SiH3N(CH3)2 adsorbed on Si-terminated tetragonal MoSi2(112) precovered with 3.6 (Cp) per nm², supercell area of 1.65 nm²
functional: optB88-vdW//rev-vdW-DF2
remark: the same calculation in rev-vdW-DF2 missed its lab check on clean surfaces; the search may have missed a lower arrangement of the layer
adsorption energy (negative if bound): -0.55 eV

IrSi (Pnma, #62), Bi substituting for Si
functional: optB86b-vdW on r2SCAN geometries
remark: not checked against measurements
solution energy (against bulk Bi and bulk Si): 2.68 eV

missing Si atom close to the SiO2/Si(111) heterointerface, 3.8 Å into the Si from interface 2, at a site bonded to 4 Si
functional: HSE06
remark: one site in one model; one charge is only metastable; a nearby site is lower; a lower state of another sort isn't counted; includes a wider rearrangement of the stack; the defect moves or rebonds away from this site; this method missed its lab check; includes rebonding
vertical level above valence band of Si (charge -1 to 0): 0.56 eV
relaxation energy after the vertical transition (charge -1 to 0): 0.61 eV
mass-weighted displacement ΔQ between the charge states (0/-1): 12.6 amu^½ Å

bare (010) face of beta-Ga2O3, surface Ga atom (bonded to 3 O, and to O of the adsorbate; 0.2 Å below the adsorbate-free surface's top heavy atom; one of 2 alike) beside intact adsorbed Mo(CO)6, coverage = 0.73/nm2
functional: r2SCAN ΔSCF on r2SCAN+rVV10 geometries
remark: its lab check passed, but had no case like this; the surface is metastable, as it has a lower form
core-level Ga 2p3/2 binding-energy shift (relative to the substrate's own line): -0.03 eV
initial-state part of the Ga 2p3/2 shift (relative to the substrate's own line): 0.01 eV
final-state (screening) part of the Ga 2p3/2 shift (relative to the substrate's own line): -0.04 eV

MoCl5 + CH3CH2OH → Mo(CH3CH2O)Cl4 + HCl (gas-phase protonolysis)
functional: PW6B95-D3(BJ)//ωB97X-D3(BJ)
remark: the same calculation in ωB97M-V missed its lab check on activation energies
activation enthalpy at 298 K (from separated reactants, doublet path): -3.8 kJ/mol

β-ZrF4(-111), reaction Zr* + 4 F* + 3 Si(CH3)3(OCH3)(g) → Zr vacancy + ZrF(OCH3)3(g) + 3 SiF(CH3)3(g) at a top Zr atom (originally bonded to 6 F), 1.80 nm² cell
functional: r2SCAN+rVV10
remark: this method missed its lab check on which materials etch
overall reaction energy per atom removed: 2.46 eV

added Nb atom in a-Ni55W45, starting positions at the largest voids, after relaxation, mean over sites
functional: r2SCAN
remark: this method missed its lab check; a learned potential made the glass; other atoms move most in some hops; single hops understate the barrier to diffusion
barrier of the easiest single hop: 2.73 eV

amorphous oxide with a metal composition of In:Ga:Zn = 3:2:1, Ga atom (bonded to 4 O; 3.35 Å from the defect) at an O vacancy (charge 0; the missing O was bonded to 2 In and 1 Ga; nearest metals In at 1.7 Å, In at 1.9 Å, Ga at 2.6 Å, Ga at 3.1 Å and Ga at 3.4 Å)
functional: r2SCAN
remark: such values missed their lab check; a learned potential made the glass
quadrupole coupling C_Q of ⁷¹Ga: -22.6 MHz
field-gradient asymmetry η: 0.54

(101) surface of α-cristobalite SiO2 with a single-silanol density of 4.9 nm⁻², etch step (*CH2)2(*O)SiF + HF(g) + NH3(g) → (*CH2)2SiF2 + *OH + NH3(g) (HF breaking the Si-O back bond, with NH3 as the proton's relay; CH2 in place of two of the site's O neighbours), cell area 1.63 nm²
functional: rev-vdW-DF2//r2SCAN+rVV10
remark: not checked against measurements
co-adsorption energy of both molecules before reaction (negative if bound): -1.48 eV
reaction energy (from the separated reactants to the separated products): 0.06 eV
reaction energy (from the separated reactants to the separated products, at the best site found): -0.12 eV
reaction energy (from the separated reactants to the adsorbed products, before desorption): -0.43 eV

bond scission in Ta(CH3)3(NH2)Cl2* to give Ta(CH3)2(NH2)Cl2* and CH3* on the N-terminated ε-TaN(10-11) slab
functional: rev-vdW-DF2
remark: this method missed its lab check; a bond is so stretched that an adsorbate may be little more than its pieces; a pose with a barely broken bond is lower; no saddle was found on the path; further bonds break past the saddle
energy of the proposed path's top above the adsorbed reactant: 0.00 eV

Nb4N3 (I4/mmm, #139), Zn diffusing interstitially
functional: PBEsol on r2SCAN geometries
remark: not checked against measurements; a lower path may be missing
migration barrier (within the (001) plane): 3.85 eV
upper bound on the migration barrier (in all three dimensions): 4.61 eV
solution energy at the highest saddle (against bulk Zn): 7.30 eV

3C-SiC (F-43m, #216), Zn substituting for Si, total spin moment of 1 μB in the -1 charge state and 0 μB in the -2 charge state
functional: r2SCAN
mass-weighted displacement ΔQ between the charge states (-1/-2): 0.86 amu^½ Å
largest displacement of an atom between the charge states (-1/-2): 0.08 Å

amorphous oxide with a metal composition of In:Ga:Zn = 2:3:1, O atom (bonded to 2 In and 1 Ga; 2.42 Å from the defect) at interstitial H (charge +1; as a hydroxyl; nearest metals Ga at 2.5 Å, In at 2.6 Å, In at 2.6 Å, In at 2.8 Å and Zn at 3.2 Å)
functional: r2SCAN
remark: not checked against measurements; a learned potential made the glass; includes a lasting rearrangement of the glass; without the cell's charged background, about 0.2 eV higher per unit of positive charge; with the core hole its sign may differ
initial-state O 1s binding-energy shift (relative to its element's mean in the defect-free film): -0.30 eV
initial-state O 1s binding-energy shift (relative to the same atom without the defect): 0.13 eV

HCHO(ads) → CH2(ads) + O(ads) on Ru(0001) with 2.9 nm⁻² of preadsorbed trimethylenemethane, 1.02 nm² cell, tmm: trimethylenemethane
functional: optB88-vdW//rev-vdW-DF2
remark: the same calculation in rev-vdW-DF2 missed its lab check on clean surfaces' barriers; any barrier to entering the layer is left out
energy of the transition state relative to the gas-phase reactant: 0.10 eV

a-In-Zn-O (cation ratio In:Zn = 1:5), O atom (bonded to 5 Zn; 3.83 Å from the defect) at interstitial H (charge +1; as a hydroxyl; nearest metals Zn at 2.4 Å, Zn at 2.6 Å, Zn at 2.6 Å, Zn at 2.8 Å and Zn at 2.9 Å)
functional: r2SCAN
remark: such values missed their lab check; a learned potential made the glass; includes a lasting rearrangement of the glass
quadrupole coupling C_Q of ¹⁷O: 1.31 MHz
field-gradient asymmetry η: 0.17

Al3O3N with an amorphous structure, reaction Al-O + NH3 → Al-NH2 + H-O of one molecule with one Al-O bond, one representative scissile bond of 1.77 Å making angles of 112° and 114° at O, first shells: 3 O and 1 N around the attacked Al, 3 Al around the leaving O
functional: transition-state theory on r2SCAN+rVV10
remark: not checked against measurements; a learned potential made the glass; other bonds change too; the search is unsure in glasses with a metal; the attacked bond doesn't fully break; a higher saddle may lie on the way; no tunnelling or back reaction
log10 of the rate per bond in s⁻¹ (in equilibrium with the gas at 1 bar, 400 °C): -20.3
log10 of the rate per bond in s⁻¹ (in equilibrium with the gas at 1 bar, 900 °C): -9.6

reaction Co(acac)3* → Co(CH3C(O)CHC(CH2)O)(acac)2* + H* on Co/Si-terminated CoSi(100) precovered with 2.6 CH3 per nm², 1.56 nm² cell, acac: acetylacetonate
functional: harmonic transition-state theory on RPBE//rev-vdW-DF2
remark: any barrier to entering the layer is left out; may be too fast, as any rise to the separated fragments isn't counted
log10 of the reaction probability per collision from the gas (300 °C, if the layer doesn't block it): -29.8

wurtzite AlN with 12.5% Zn and 12.5% Sn on the cation sublattice, unstressed, one Al36Zn6Sn6N48 SQS, uniform polarity inversion across the flat-layer hexagonal state
functional: r2SCAN+rVV10
mean travel of the anions relative to the cations: 1.213 Å
effective charge of an anion over its travel: -2.97 e

thermal ALD of CuAl2 on Al/Cu-terminated θ-CuAl2(101) from Cu(P(CH3)3)(acac), then Al(CH3)2Cl, then H2, doses: 10 Pa for 2 s then 100 Pa for 10 s then 100 Pa for 10 s, with 5 s purges, acac: acetylacetonate
functional: a mean-field microkinetic model on rev-vdW-DF2 (worse than guessing on published processes)
remark: this model missed its lab check; growth from the precursor alone may be false; the precursor already loosens a ligand as it lands; the model has no sink for the precursor's carbon, so any that stays limits growth; saturation is unsure, as dense layers rebuild the surface; self-limited growth, off the film's composition, with solid C favoured; not yet steady
net Al growth per cycle (300 °C): 0.089 atoms/nm²
net Cu growth per cycle (300 °C): 0.20 atoms/nm²

vacant N site at the (11-20)-oriented 180° domain wall in w-GaN, defect in the +1 charge state, armchair inversion domain wall, 1 defect/114 Å² of wall
functional: HSE06 on r2SCAN+rVV10 geometries
remark: not checked against measurements; uncorrected for its images' field, which can attract the wall
binding energy to the wall (positive if they attract): 0.280 eV
size of its energy difference between the two domains: 0.000 eV

Al(CH3)3F on Al/Ru-terminated RuAl(110)
functional: rev-vdW-DF2
remark: a bond is so stretched that an adsorbate may be little more than its pieces; some starts fell apart, so it may be short-lived
C-H bond length within the adsorbate: 1.20 Å
Al-F bond length within the adsorbate: 1.86 Å

IrH(PF3)4* dissociation to Ir(PF3)4* + H* on N/Ir(111) with 3.7 N atoms/nm², supercell area of 1.61 nm²
functional: r2SCAN+rVV10//rev-vdW-DF2
remark: the same calculation in rev-vdW-DF2 missed its lab check on clean surfaces' barriers; an adsorbed state may be short-lived; the barrier may be too low, as DFT didn't follow the whole path
activation barrier from the adsorbed reactant: 0.32 eV
reverse activation barrier from the separately adsorbed products: 1.19 eV

monoclinic HfO2 (P21/c), Mg on Hf's site next to Si on Hf's site, charge -1, spin 1/2, about C1 symmetry, nucleus: Hf with 7 O at 2.06 to 2.24 Å, 3.06 Å from the atom with the most spin
functional: HSE06
remark: this charge is never the stable one; the isotropic part lacks core polarization
principal ¹⁷⁷Hf hyperfine value (smallest in size): -8.42 MHz
principal ¹⁷⁷Hf hyperfine value (middle in size): -8.51 MHz
principal ¹⁷⁷Hf hyperfine value (largest in size): -9.73 MHz

reaction Mo(CH2CHCH2)Cp(CO)2* → Mo(CH2CHCH2)(CO)2* + (Cp)* on Mo(321) precovered with 10.8 H per nm², supercell area of 1.67 nm²
functional: rev-vdW-DF2
remark: this method missed its lab check on clean surfaces' barriers; the barrier may be too high, as the path starts above the reactants' lowest state; the clean surface was searched harder than the layer
energy of the transition state less that on the clean surface, both relative to the gas: 2.54 eV

rutile-type TiO2 with 1 In on the Ti sublattice and 1 F on the O sublattice per 16-formula-unit cell, lowest-energy config. found, zero-stress cell, s.g. Cm, ideal-rutile axes a ≤ b, monodomain, const. strain, 0 K
functional: PBEsol
remark: the same calculation in r2SCAN+rVV10 missed its lab check; functionals disagree on how polar it is; seems to include a switch that may be irreversible; the cell is polar, so this may be a frozen ferroelectric's response; undoped rutile TiO2 comes out much too soft
permittivity between fields of ±1 MV/cm (along c): 368
polarization induced by 1 MV/cm (along c, in the stiffer sense): 26.64 μC/cm²
energy density stored at 1 MV/cm (along c, in the stiffer sense): 8.27 J/cm³
polarization induced by 1 MV/cm (along c, in the softer sense): 38.40 μC/cm²
energy density stored at 1 MV/cm (along c, in the softer sense): 9.58 J/cm³

amorphous oxide with a metal composition of In:Ga:Zn = 1:2:1, Ga atom (bonded to 5 O; 3.56 Å from the defect) at interstitial H (charge +1; as a hydroxyl; nearest metals Ga at 2.3 Å, In at 2.6 Å, Ga at 2.8 Å, Ga at 2.8 Å and Ga at 2.9 Å)
functional: HSE06 on r2SCAN geometries
remark: such values missed their lab check; a learned potential made the glass; the sign means little, as η is near 1
quadrupole coupling C_Q of ⁷¹Ga: 8.3 MHz

a-In-Zn-O (cation ratio In:Zn = 2:1), O atom (bonded to 3 In and 1 Zn; 2.70 Å from the defect) at interstitial H (charge -1; as H on metal; nearest metals Zn at 1.7 Å, In at 1.9 Å, In at 2.7 Å, In at 3.1 Å and In at 3.2 Å)
functional: LAK on r2SCAN geometries
remark: such values missed their lab check; a learned potential made the glass; usually not the lowest form at this charge
quadrupole coupling C_Q of ¹⁷O: 3.42 MHz

reaction CoCp(CO)2* → CoCp(CO)* + CO* on Si-terminated CoSi2(111) precovered with 6.1 I per nm², supercell area of 1.49 nm²
functional: RPBE//rev-vdW-DF2
remark: the layer rearranges into a higher form than its reference, and a lower one may exist; the search may have missed a lower arrangement of the layer; it binds differently on the clean surface
energy of the transition state less that on the clean surface, both relative to the gas: 2.76 eV

Na substituted at the Ta position in non-crystalline Ta4N, site-averaged
functional: r2SCAN
remark: not checked against measurements; a learned potential made the glass
substitution energy (against bulk Na and bulk Ta): 2.75 eV

low-density amorphous structure of InGaZnO4 at 5.24 grams per cubic centimetre, O atom (neighbours Ga at 1.84 Å (which has 4 O), Zn at 1.99 Å (4 O), In at 2.11 Å (5 O), In at 2.61 Å (4 O); 3.28 Å from the defect) at an O vacancy with one H 2.6 Å away (charge -1; as H on metal; the missing O was bonded to 2 In and 2 Zn; the metals nearest to the vacant site are In at 1.6 Å, In at 2.0 Å, Zn at 2.2 Å, Zn at 2.3 Å and Ga at 3.4 Å)
functional: LAK on r2SCAN geometries
remark: such values missed their lab check; a learned potential made the glass; metals trap two of the electrons, and in HSE06 such forms are almost never as stable as charge +1
quadrupole coupling C_Q of ¹⁷O: -3.08 MHz
field-gradient asymmetry η: 0.63

bare W(110) surface, surface W atom (bonded to 10 W, and to Si of the adsorbate; 0.1 Å above the adsorbate-free surface's top heavy atom; one of 3 alike) beside reacted SiCl2 (split into ClSi (on W) and Cl (on W)), coverage = 0.88/nm2
functional: r2SCAN on r2SCAN+rVV10 geometries
remark: other products may be lower
Bader charge of W (ground state): 0.10 e
Bader charge of W (with the core hole, counting its charge): -0.48 e
range of the initial-state W 4f7/2 shifts over the like atoms (highest less lowest): 0.33 eV

beta-Si3N4, Rh interstitial defect, charge +1, spin 1, about S6 symmetry, nucleus: Si with 4 N at 1.71 to 1.76 Å, 2.81 Å from the atom with the most spin, mean of 6 alike
functional: PBEsol on HSE06 geometries
remark: the isotropic part lacks core polarization
isotropic ²⁹Si hyperfine coupling a: 0.84 MHz
axial ²⁹Si hyperfine coupling b (A∥ = a + 2b): -0.52 MHz